Within HSE06-D3(BJ)//r2SCAN+rVV10 with a CCSD(T) cluster correction, the etch step (*N)2(*NH)Si(OH) + HF(g) + HF(g) → (*N)(*NH)SiF(OH) + *NH + HF(g) (HF breaking the Si-N back bond (to *N), with a second HF as the proton's relay) on β-phase Si3N4 (0001) surface functionalized with OH at 6.0 groups/nm² and NH at 6.0 groups/nm² (cell area 1.50 nm²) (remark: not checked against measurements; a better way to the gas may need less; the surface is metastable, as it has a lower form) is found to have a desorption energy of the gaseous product of 0.49 eV.